DFT results

formula  symmetry  method  volume per atom [Å³/atom]
Na2CAs2  I4/mmm, #139  DFT-PBEsol  31